Calculated properties

When the gas-phase dissociative electron attachment e⁻ + GeCl(OH)3 → GeCl(OH)2 + OH⁻ is calculated with r2SCAN-D4//ωB97X-D3(BJ) (remark: not checked against measurements), the minimum energy thermochemically required for the reaction at 0 K is 2.51 eV.

When the gas-phase dissociative ionization e⁻ + AsF2Cl → AsFCl⁺ + F + 2 e⁻ is calculated with B2GP-PLYP-D3(BJ)//ωB97X-D3(BJ) (remark: not checked against measurements), the minimum energy thermochemically required for the reaction at 0 K is 13.49 eV.

When the gas-phase ion-pair formation e⁻ + BrF5 → BrF4⁺ + F⁻ + e⁻ is calculated with CCSD(T)//ωB97X-D3(BJ) (remark: not checked against measurements), the minimum energy thermochemically required for the reaction at 0 K is 9.84 eV.

We ran B2GP-PLYP-D3(BJ)//ωB97X-D3(BJ) on the reaction InF3(g) + e⁻ → InF2⁺(g) + F(g) + 2e⁻ (remark: not checked against measurements) and found that its minimum energy thermochemically required for the reaction at 0 K is 13.35 eV.

We ran ωB97M-V//ωB97X-D3(BJ) on the gas-phase dissociative ionization e⁻ + AsHF2 → AsHF⁺ + F + 2 e⁻ (remark: not checked against measurements) and found that its minimum energy thermochemically required for the reaction at 0 K is 13.79 eV.

We ran r2SCAN-D4//ωB97X-D3(BJ) on the gas-phase ion-pair formation e⁻ + RuF2(CO) → RuF2⁻ + CO⁺ + e⁻ (remark: not checked against measurements) and found that its minimum energy thermochemically required for the reaction at 0 K is 13.44 eV.

We ran ωB97M-V//ωB97X-D3(BJ) on the gas-phase dissociative ionization e⁻ + BMe2(CH2tBu) → BMe2 + CH2tBu⁺ (rearranged) + 2 e⁻ (remark: not checked against measurements) and found that its minimum energy thermochemically required for the reaction at 0 K is 10.68 eV.

We ran r2SCAN-D4//ωB97X-D3(BJ) on the reaction OsO2F2(g) + e⁻ → OsO2F⁺(g) + F(g) + 2e⁻ (remark: not checked against measurements) and found that its minimum energy thermochemically required for the reaction at 0 K is 13.72 eV.